Calculated properties

With LDA, we obtain for the Rh5Si3(010) surface [Pbam, no. 55] (5.1 Å thick film) a DOS within ~0.2 eV of EF of 0.683 states/eV per atom.

With r2SCAN, we obtain for the AgZn4(110) surface [I4/m, no. 87] (4.3 Å thick film) (remark: doubtful) a DOS within ~0.2 eV of EF of 0.380 states/eV per atom.

With PBEsol, we obtain for the V5Cr4Zn(101) surface [P4/mmm, no. 123] (11.4 Å thick film) a DOS within ~0.2 eV of EF of 1.030 states/eV per atom.

With r2SCAN+SOC, we obtain for the (001) surface of Rh2AsSb [P21/c] (5.8 Å film) a DOS within ~0.2 eV of EF of 0.683 states/eV per atom.

With HSE06, we obtain for the Ca5Au4In(110) surface [P4/mmm, no. 123] (10.1 Å thick film) a DOS within ~0.2 eV of EF of 0.497 states/eV per atom.

With PBEsol, we obtain for the YCo2Si2(100) surface [I4/mmm, no. 139] (3.8 Å thick film) a DOS within ~0.2 eV of EF of 0.944 states/eV per atom.

Calculations on the Nb2FeGa3(10-10) surface [P6_3/mmc, no. 194] (8.7 Å thick film) with r2SCAN yield a DOS within ~0.2 eV of EF of 0.560 states/eV per atom and a spin polarization ratio near the Fermi energy of -9.42 %.

With r2SCAN, we obtain for the CoCu8(100) surface [I4/mmm, no. 139] (11.3 Å thick film) a DOS within ~0.2 eV of EF of 0.302 states/eV per atom, a spin polarization ratio near the Fermi energy of -11.45 % and a max. atomic spin moment ms of 1.891 μB.

With HSE03, we obtain for Sc2CrC2 [C2/m, no. 12] a DOS within ~0.2 eV of EF of 0.515 states/eV per atom.

Calculations on the Mg2Sn5(100) surface [P4/mbm, no. 127] (5.2 Å thick film) with HSE06 (remark: doubtful) yield a DOS within ~0.2 eV of EF of 0.434 states/eV per atom.

With optPBE-vdW, we obtain for the Nb2GaC MAX phase(11-20) surface [P6_3/mmc, no. 194] (4.7 Å thick film) a DOS within ~0.2 eV of EF of 0.513 states/eV per atom.

With r2SCAN+rVV10, we obtain for the TiV4Cr(010) surface [C2/m, no. 12] (6.2 Å thick film) a DOS within ~0.2 eV of EF of 1.339 states/eV per atom.

Calculations on the Sc4Au2AgGa(11-20) surface [R-3m, no. 166] (7.1 Å thick film) with vdW-DF2 yield a DOS within ~0.2 eV of EF of 0.977 states/eV per atom.

With r2SCAN, we obtain for the (11-20) surface of Ba2PtGa [R3m] (9.0 Å film) a DOS within ~0.2 eV of EF of 0.747 states/eV per atom.

Calculations on the Ti3MoRh2(10-10) surface [P-3m1, no. 164] (7.5 Å thick film) with PBEsol yield a DOS within ~0.2 eV of EF of 0.743 states/eV per atom.

With HISS, we obtain for Ti7Rh [Immm] a DOS within ~0.2 eV of EF of 0.757 states/eV per atom.

With r2SCAN, we obtain for the BaIn4Bi2(001) surface [P4_2/mnm, no. 136] (8.0 Å thick film) a DOS within ~0.2 eV of EF of 0.353 states/eV per atom.

With r2SCAN+rVV10, we obtain for the V3Cr2Ru(101) surface [P4/mmm, no. 123] (5.5 Å thick film) a DOS within ~0.2 eV of EF of 0.936 states/eV per atom.

Calculations on the Ni8Sn2Sb(001) surface [Immm, no. 71] (5.5 Å thick film) with r2SCAN+rVV10 yield a DOS within ~0.2 eV of EF of 0.782 states/eV per atom.

Calculations on the (010) surface of VHf2NbC4 [C2/m] (4.7 Å film) with r2SCAN yield a DOS within ~0.2 eV of EF of 0.467 states/eV per atom.

With r2SCAN, we obtain for the (100) surface of Zr4PtGa [I422] (10.0 Å film) a DOS within ~0.2 eV of EF of 1.147 states/eV per atom.

Calculations on Gd2B3C2 [Cmmm, no. 65] with HSE06 yield a DOS within ~0.2 eV of EF of 0.211 states/eV per atom, a spin polarization ratio near the Fermi energy of 11.06 % and a max. atomic spin moment ms of 7.057 μB.

Calculations on the Mn6FeCo5(001) surface [Immm, no. 71] (5.9 Å thick film) with r2SCAN yield a DOS within ~0.2 eV of EF of 0.668 states/eV per atom, a spin polarization ratio near the Fermi energy of -44.00 % and a max. atomic spin moment ms of 3.720 μB.

Calculations on Ca2W2N5 [C2/m] with r2SCAN yield a DOS within ~0.2 eV of EF of 0.172 states/eV per atom.

Calculations on the (100) surface of TiRh5Zn2 [I4/mmm] (5.9 Å film) with r2SCAN yield a DOS within ~0.2 eV of EF of 1.017 states/eV per atom.

Calculations on the Y4ZnGa3(100) surface [Imm2, no. 44] (4.0 Å thick film) with r2SCAN yield a DOS within ~0.2 eV of EF of 0.903 states/eV per atom.

With HSE06, we obtain for a thin (010)-oriented layer of Hf2ZnSi (film thickness ~9 Å, plane indexed on the ordered lattice) a DOS within ~0.2 eV of EF of 0.627 states/eV per atom.

Calculations on the Sr4Ca3Au2(010) surface [C2/m, no. 12] (4.1 Å thick film) with PBEsol (remark: doubtful) yield a DOS within ~0.2 eV of EF of 0.618 states/eV per atom.

With PBEsol, we obtain for the (110) surface of Ta3Mo [Imma] (7.9 Å film) a DOS within ~0.2 eV of EF of 1.099 states/eV per atom.

Calculations on a thin (100)-oriented layer of HfTa2Al2 (~11 Å thick, indexed on the ordered crystal's axes, outermost Al replaced by In) with LDA yield a DOS within ~0.2 eV of EF of 0.960 states/eV per atom.

With PBEsol, we obtain for the Ni3CuSn3(010) surface [Cm, no. 8] (4.0 Å thick film) a DOS within ~0.2 eV of EF of 0.944 states/eV per atom.

Calculations on the FeNi5(010) surface [Cmmm, no. 65] (15.6 Å thick film) with HSE06 yield a DOS within ~0.2 eV of EF of 0.251 states/eV per atom and a max. atomic spin moment ms of 3.454 μB.